Crystal, System, Functional, Remark, "Energy change from the bare film (per pair of charges put on the faces, taking up HF and giving off H2O, negative if favorable) [eV]"
5-cation-layer free-standing R3 HfO₂(111) slab, "indexing cell: 5.1 × 5.1 × 5.1 Å, positive face: added F⁻, negative face: F replacing O, coverage per face: 1 per 44 Å² cell", LDA on r2SCAN+rVV10 geometries, "not checked against measurements; it may have no barrier to the lower form; rough, as the bare film leaves this phase; only metastable", -2.525